Computed values

Ga7N2P5 in I-4m2 / r2SCAN+rVV10 / E_form: -0.39 eV per atom
CrMnAl in I4mm / DFT (PBEsol) / E_form: -0.24 eV per atom
tetragonal Au₂RhSc₃ in P4/mmm / HSE06 hybrid DFT (remark: doubtful: it includes the strain energy of another functional's geometry) / E_form: -0.97 eV per atom
Zn2SnSeS3 in Cm / PET-MAD-S 1.6 (machine-learned potential) / E_form: -0.73 eV per atom